DFT results

compound	symmetry	functional	result
rhombohedral Cs2RbMg3H9	R-3m	r2SCAN shifted to the HSE06 gap	E_onset (direct absorption, α = 1/μm) 4.57 eV; calculated absorption onset relative to the band gap 0.75 eV; E_onset (direct absorption, α = 10/μm) 5.32 eV; absorption coefficient at 589 nm from direct transitions 0.00 per μm; photovoltaic efficiency limit of a 0.5 μm film from direct optical transitions 0.0 %
Ti5VNi4	Pmma	r2SCAN	average partial charge on titanium by Bader partitioning 1.16 e; average partial charge on vanadium by Bader partitioning -0.51 e; average partial charge on nickel by Bader partitioning -1.33 e
orthorhombic Ba5Pt2AlO11	Pnma	r2SCAN	N(EF) with SOC 0.34 per eV per atom
cubic RuIrGaGe	F-43m	r2SCAN	ε2 at 0.5 eV excluding the intraband (Drude) term 85; ε2 at 0.75 eV excluding the intraband (Drude) term 38; ε2 at 1 eV excluding the intraband (Drude) term 25; ε2 at 1.25 eV excluding the intraband (Drude) term 23; ε2 at 1.5 eV excluding the intraband (Drude) term 19; ε2 at 2 eV excluding the intraband (Drude) term 16